Computed values

According to HSE, C14H12CuN2O8S2 (P-1) has a calculated bandgap of 3.80 eV.
At the r²SCAN+rVV10 level, C16H13N3S2 (P2_1) shows a calculated bandgap of 3.24 eV.
According to HSE, Cd2ZnTeO6 (R3) has a calculated bandgap of 2.66 eV.
At the HSE level, BiMgS2Cl (C2/m) shows a calculated bandgap of 3.06 eV.
At the HSE level, Ag2CdSiTe3S (Cm) shows a calculated bandgap of 1.19 eV.
At the HSE level, C6H12Cl4N2O2Sn (P-1) shows a calculated bandgap of 5.16 eV.
According to HSE, BaBr2F8 (I-4) has a calculated bandgap of 5.23 eV.
According to HSE, ZrTiTe (Pnma) has a calculated bandgap of 0.00 eV.
According to r²SCAN, Y2Pt9Sb (P4/mmm) has a calculated bandgap of 0.00 eV.
At the HSE level, Ba2NiFe10Sn2O22 (P-3m1) shows a calculated bandgap of 2.73 eV.
At the HSE level, MnRuRhSi (F-43m) shows a calculated bandgap of 0.00 eV.
At the r²SCAN+U level, Sr2NbMoO6 (P21/c) shows a calculated bandgap of 1.62 eV.
At the r²SCAN+rVV10 level, CeSe2I2 (C2/m) shows a calculated bandgap of 0.73 eV.
At the HSE level, MgAl2Br8 (C2/c) shows a calculated bandgap of 5.21 eV.
At the HSE level, RaCe2MnS5 (I4/mcm) shows a calculated bandgap of 2.19 eV.
At the HSE level, MnVO4 (C2/m) shows a calculated bandgap of 2.84 eV.
At the HSE level, Cu2HfS3 (P21/m) shows a calculated bandgap of 1.49 eV.
According to HSE, BaLaCoO4 (P2_12_12_1) has a calculated bandgap of 3.17 eV.
At the HSE level, Mg4MnSe5 (I-4) shows a calculated bandgap of 3.35 eV.
At the HSE level, Na2AgF4 (P2_1/c) shows a calculated bandgap of 3.07 eV.
At the HSE level, K2CeThTe4 (P2/m) shows a calculated bandgap of 0.00 eV.
According to HSE, Na3LaU2S6 (C2/m) has a calculated bandgap of 0.58 eV.
According to r²SCAN, Cu3P4S3Br3 (Pnma) has a calculated bandgap of 1.72 eV.
According to HSE, C14H12MnN6O6 (P2_1/c) has a calculated bandgap of 3.00 eV.
At the HSE level, Rb2Zn(SeO3)2 (R-3m) shows a calculated bandgap of 5.88 eV.
At the r²SCAN+rVV10 level, Cs4AuBr7 (C2/m) shows a calculated bandgap of 0.00 eV.
According to HSE, C11H13CuNO6 (P2_1) has a calculated bandgap of 3.61 eV.
At the HSE level, Ge5Te6 (R-3m) shows a calculated bandgap of 0.00 eV.
According to HSE, Na3Pb2USe6 (C2/m) has a calculated bandgap of 1.74 eV.
At the HSE level, Ba3PuNb2O9 (P-3m1) shows a calculated bandgap of 0.00 eV.
At the HSE level, Cs3Pu2ZrS6 (C2/m) shows a calculated bandgap of 0.00 eV.
At the HSE level, Co3Rh (Pm-3m) shows a calculated bandgap of 0.00 eV.